Within r2SCAN, Cs₂Hg₅ (C2/m, no. 12) is found to have an interband ε2 (0.5 eV) of 41, an interband ε2 (0.75 eV) of 26, an interband ε2 (1 eV) of 16, an interband ε2 (1.25 eV) of 7.5, an interband ε2 (1.5 eV) of 5.6 and an interband ε2 (2 eV) of 6.7.
Within r2SCAN, Sr₂Pd₅Si₄ (Cmce, no. 64) is found to have an interband ε2 (0.5 eV) of 68, an interband ε2 (0.75 eV) of 34, an interband ε2 (1 eV) of 20, an interband ε2 (1.25 eV) of 16, an interband ε2 (1.5 eV) of 18 and an interband ε2 (2 eV) of 13.
Ti2ZnN (Cmcm) was studied in r2SCAN, where its interband ε2 (3 eV) equals 13 and its interband ε2 (5 eV) equals 10.
Ta2Pd9Au (P4/mmm) was studied in r2SCAN, where its interband ε2 (0.5 eV) equals 21, its interband ε2 (0.75 eV) equals 18, its interband ε2 (1 eV) equals 37, its interband ε2 (1.25 eV) equals 37, its interband ε2 (1.5 eV) equals 36 and its interband ε2 (2 eV) equals 41.
Within r²SCAN+U, Cu₂MnCr₃O₈ (R-3m, no. 166) is found to have an interband ε2 (3 eV) of 1.8 and an interband ε2 (5 eV) of 4.4.
Ba₂Pd₂Sn (Fdd2, no. 43) was studied in r2SCAN, where its interband ε2 (0.5 eV) equals 20, its interband ε2 (0.75 eV) equals 26, its interband ε2 (1 eV) equals 31, its interband ε2 (1.25 eV) equals 32, its interband ε2 (1.5 eV) equals 33 and its interband ε2 (2 eV) equals 15.
Within r2SCAN, ZrNi₅B₂ (Immm, no. 71) is found to have an interband ε2 (3 eV) of 11 and an interband ε2 (5 eV) of 7.2.
Within r2SCAN, FeRhGa₂ (P4/mmm, no. 123) is found to have an interband ε2 (0.5 eV) of 11, an interband ε2 (0.75 eV) of 22, an interband ε2 (1 eV) of 28, an interband ε2 (1.25 eV) of 38, an interband ε2 (1.5 eV) of 34 and an interband ε2 (2 eV) of 21.
Ca2CuGe3 (Pmm2) was studied in r2SCAN, where its interband ε2 (0.5 eV) equals 17, its interband ε2 (0.75 eV) equals 18, its interband ε2 (1 eV) equals 13, its interband ε2 (1.25 eV) equals 16, its interband ε2 (1.5 eV) equals 9.1 and its interband ε2 (2 eV) equals 17.
Within r2SCAN, Zr₄Al₂CN (P-3m1, no. 164) is found to have an interband ε2 (3 eV) of 13 and an interband ε2 (5 eV) of 9.5.
Within r2SCAN, Ba₂YSnO₆ (Fm-3m, no. 225) is found to have an interband ε2 (0.5 eV) of 2.3, an interband ε2 (0.75 eV) of 0.86, an interband ε2 (1 eV) of 0.29, an interband ε2 (1.25 eV) of 0.20, an interband ε2 (1.5 eV) of 0.45 and an interband ε2 (2 eV) of 0.12.
Within r2SCAN, TiNi₃Pt₄ (I4/mmm, no. 139) is found to have an interband ε2 (0.5 eV) of 84, an interband ε2 (0.75 eV) of 78, an interband ε2 (1 eV) of 66, an interband ε2 (1.25 eV) of 48, an interband ε2 (1.5 eV) of 40 and an interband ε2 (2 eV) of 31.
Y4RhPd3 (Pmm2) was studied in r2SCAN, where its interband ε2 (3 eV) equals 11 and its interband ε2 (5 eV) equals 6.5.
Sr₃CrV₂O₉ (P-3m1, no. 164) was studied in r²SCAN+U, where its interband ε2 (0.5 eV) equals 3.7, its interband ε2 (0.75 eV) equals 3.0, its interband ε2 (1 eV) equals 0.81, its interband ε2 (1.25 eV) equals 0.21, its interband ε2 (1.5 eV) equals 0.01 and its interband ε2 (2 eV) equals 0.11.
Within r2SCAN, Zr2V4Si3C3 (C2/c) is found to have an interband ε2 (3 eV) of 14 and an interband ε2 (5 eV) of 14.
Within r²SCAN+rVV10, SrNi₄Bi₁₂ (Im-3, no. 204) is found to have an interband ε2 (3 eV) of 19 and an interband ε2 (5 eV) of 4.9.
Zr₂VMo₃ (R-3m, no. 166) was studied in r2SCAN, where its interband ε2 (0.5 eV) equals 74, its interband ε2 (0.75 eV) equals 46, its interband ε2 (1 eV) equals 40, its interband ε2 (1.25 eV) equals 45, its interband ε2 (1.5 eV) equals 47 and its interband ε2 (2 eV) equals 40.
Within r2SCAN, Sc₂Pt₃Si₅ (Ibam, no. 72) is found to have an interband ε2 (3 eV) of 17 and an interband ε2 (5 eV) of 9.0.
Within r2SCAN, SrPd₃AgAu (P-6m2, no. 187) is found to have an interband ε2 (0.5 eV) of 36, an interband ε2 (0.75 eV) of 25, an interband ε2 (1 eV) of 25, an interband ε2 (1.25 eV) of 29, an interband ε2 (1.5 eV) of 24 and an interband ε2 (2 eV) of 19.
CaHf₂Rh₃ (P4/mmm, no. 123) was studied in r2SCAN, where its interband ε2 (0.5 eV) equals 63, its interband ε2 (0.75 eV) equals 44, its interband ε2 (1 eV) equals 30, its interband ε2 (1.25 eV) equals 22, its interband ε2 (1.5 eV) equals 17 and its interband ε2 (2 eV) equals 9.8.
pyrochlore Eu₂Pt₂O₇ was studied in r2SCAN, where its interband ε2 (0.5 eV) equals 2.0, its interband ε2 (0.75 eV) equals 1.4, its interband ε2 (1 eV) equals 1.8, its interband ε2 (1.25 eV) equals 1.0, its interband ε2 (1.5 eV) equals 0.88 and its interband ε2 (2 eV) equals 0.57.
TaGeAs (P4/nmm, no. 129) was studied in r2SCAN, where its interband ε2 (0.5 eV) equals 16, its interband ε2 (0.75 eV) equals 7.3, its interband ε2 (1 eV) equals 14, its interband ε2 (1.25 eV) equals 17, its interband ε2 (1.5 eV) equals 15 and its interband ε2 (2 eV) equals 18.
Within r2SCAN, Rh2Ga5 (C2/c) is found to have an interband ε2 (3 eV) of 19 and an interband ε2 (5 eV) of 12.
LaNbRu (P4/nmm, no. 129) was studied in r2SCAN, where its interband ε2 (3 eV) equals 23 and its interband ε2 (5 eV) equals 10.